First-principles data

N(CH3)2 adsorbed on Mo(321) precovered with 7.2 C per nm², 1.67 nm² cell; rev-vdW-DF2 (remark: the surface itself rearranges); net Bader charge of the adsorbate: -0.44 e; adsorption-induced work function change: -0.37 eV; highest harmonic vibrational frequency of the adsorbate: 3029 cm⁻¹